Simulation summary

| crystal | space group | case | method | result |
|---|---|---|---|---|
| TiTaMo₆ | P4/mmm | at 6 GPa | PBEsol | electronic DOS in a window of about ±0.2 eV centered on the Fermi energy 0.572 states/eV per atom |
| Nb₂CGe MAX phase | - | - | r2SCAN | electronic DOS in a window of about ±0.2 eV centered on the Fermi energy 0.335 states/eV per atom |
| Pt₂GeSi | P2₁/m | - | LDA | electronic DOS in a window of about ±0.2 eV centered on the Fermi energy 0.250 states/eV per atom |
| GeSiCSn | R3m | -2% uniaxial strain along [0001] | PBEsol | electronic DOS in a window of about ±0.2 eV centered on the Fermi energy 0.040 states/eV per atom; elastic strain energy 4.983 meV/atom; applied uniaxial stress (σ > 0 for tension) -4.351 GPa |